Simulation summary

Compound & Symmetry & System & Functional & Remark & Result \\
\hline
YCuS₂ & Pnma & - & DFT-r2SCAN & - & calculated band gap 1.28 eV \\
Al2B2P3As & P3m1 & +1.5% shear strain between [0001] and [11-20] & PET-OMat-S (machine-learned potential) & without LO-TO splitting & highest zone-center phonon 712 cm-1 \\
Mo₃NbTi₄C₄ & R3m & - & DFT-PBEsol & - & lowest optical phonon at the zone centre (negative if imaginary) 140.9 cm⁻¹ \\
PbPo & F-43m & - & DFT-HSE06 & - & electron effective mass 0.48 m_e \\